Simulation summary

rhombohedral Na2PbHgCl6 (R3, No. 146), +1.5% uniaxial strain along [1-100]; DFT (PBEsol); energy relative to the unstrained structure: 0.342 meV/atom; applied uniaxial stress (σ > 0 for tension): 0.274 GPa
AlInGa2As3Sb (Amm2), +4.5% biaxial strain in the (001) plane, other dimensions held; r2SCAN+SOC; energy relative to the unstrained structure: 40.83 meV/atom; ⟨σ_∥⟩ (tension positive): 5.120 GPa
tetragonal Li2TlAlSe4 (I-4, No. 82), -3% biaxial strain in the (001) plane, other dimensions held; MS2; energy relative to the unstrained structure: 11.94 meV/atom; ⟨σ_∥⟩ (tension positive): -2.660 GPa
tetragonal BaMgZnGa2 (I-4m2, No. 119), +2% uniaxial strain along [110]; MACE-MPA-0 (machine-learned potential); energy relative to the unstrained structure: 1.268 meV/atom; applied uniaxial stress (σ > 0 for tension): 0.829 GPa
CaIrO3-type MgGeO3, +2.25% uniaxial strain along [010], other dimensions held; DFT (r2SCAN); energy relative to the unstrained structure: 5.036 meV/atom; applied uniaxial stress (σ > 0 for tension): 7.769 GPa
monoclinic ordered In0.75Ga0.25Se0.75S0.25 (Cm, No. 8), +1.5% uniaxial strain along [001], other dimensions held; rVV10; energy relative to the unstrained structure: 1.315 meV/atom; applied uniaxial stress (σ > 0 for tension): 0.972 GPa
ZrSiO4 (I41/amd), +4.5% biaxial strain in the (110) plane; DFT (PBEsol); energy relative to the unstrained structure: 40.73 meV/atom; ⟨σ_∥⟩ (tension positive): 12.88 GPa
wurtzite CdSe (P63mc, No. 186), +2% uniaxial strain along [1-100]; DFT (r2SCAN); energy relative to the unstrained structure: 1.400 meV/atom; applied uniaxial stress (σ > 0 for tension): 0.870 GPa